r2SCAN+rVV10 run on clean InP(110), etch step *In + *PH2 + HBr(g) → *In-Br + PH3(g) (HBr turning PH2 into PH3; once the site has reacted with 2 HBr), in-plane supercell area: 1.47 nm2 (remark: the reference surface relaxed to a lower form) finished: In-Br separation at the saddle point (bond formed in the reaction) = 3.05 Å, P-H separation at the saddle point (bond formed in the reaction) = 2.46 Å, r(Br-H) at the TS, bond broken = 1.44 Å, P–In distance at the saddle point, shorter of two bonds broken by the reaction = 2.58 Å, P–In distance at the saddle point, longer of two bonds broken by the reaction = 3.17 Å, lower limit of the imaginary vibrational frequency at the transition state = 106 cm^-1